[r2SCAN meta-GGA] regular O atom (as a self-trapping site) near the interface of amorphous HfO2 on amorphous InGaZn4O7, 2.3 Å into the amorphous InGaZn4O7 from interface 2, at a site bonded to 1 Ga + 1 In + 1 Zn (remark: one site in one model; shallow levels aren't counted; a stable charge may be missing): stable charge state at the a-InGaZn4O7 VBM = 1 e, equilibrium charge state at E_F = E_C in a-InGaZn4O7 = 0.00 e